DFT results

orthorhombic Si3GeSn2(100) surface (Imm2), 6.2 Å thick hydrogen-passivated film
functional: HSE06
valence band maximum below the vacuum level: 4.97 eV

cubic double perovskite Ba2YTaO6(110) surface, film thickness 9.0 Å
functional: HSE06@PBE
valence band maximum below the vacuum level: 6.51 eV

HfTiO4 (C2/m), (100) surface, 10.0 Å film
functional: PBE
valence band maximum below the vacuum level: 5.96 eV

GaAlS3 (Cc), (010) surface, 6.4 Å film
functional: r2SCAN
valence band maximum below the vacuum level: 6.24 eV

α-SnS (Pnma), sheet, 2 layers
functional: r2SCAN+rVV10
valence band maximum below the vacuum level: 4.56 eV
experiment: SnS (Pnma): ionisation energy 4.71 eV (single crystal, 300 K, XPS)

orthorhombic CdZnO2(010) surface (Pmc2_1), film thickness 18.2 Å
functional: PBE
valence band maximum below the vacuum level: 5.50 eV

orthorhombic InI(010) surface (Cmcm), film thickness 18.6 Å
functional: PBEsol
valence band maximum below the vacuum level: 4.54 eV

MgZnO2, (010)-oriented film, thickness ≈ 11 Å, indexed as {10-10} in the underlying hexagonal cell, Sn substituted for the outermost Mg
functional: PBEsol
valence band maximum below the vacuum level: 5.45 eV

monoclinic GeSiO4(010) surface (P2_1/c), film thickness 6.5 Å
functional: PBEsol
valence band maximum below the vacuum level: 8.53 eV

monoclinic LiSbSe2(010) surface (P2_1/m), film thickness 11.5 Å
functional: PBE
valence band maximum below the vacuum level: 4.89 eV

Mo2SeS3, 2D sheet
functional: SCAN
valence band maximum below the vacuum level: 5.98 eV

trigonal Cd3S2Se(11-20) surface (P3m1), film thickness 8.5 Å
functional: PBE
valence band maximum below the vacuum level: 5.90 eV

SnGeO4 (Cmmm), (010) surface, 9.8 Å film
functional: PBE
valence band maximum below the vacuum level: 7.35 eV

HfPtS4 (P2/m), sheet, 2 layers
functional: LDA
remark: doubtful: the cells may differ in a second way, such as a distortion that only some of them made, so their differences needn't come from the stated change
valence band maximum below the vacuum level: 6.36 eV

rhombohedral Mg2AsI(11-20) surface (R3m), film thickness 4.4 Å
functional: HSE06@PBE
valence band maximum below the vacuum level: 5.71 eV

Al2O3 (Pbcn), (010) surface, 9.6 Å film
functional: HSE06
valence band maximum below the vacuum level: 7.56 eV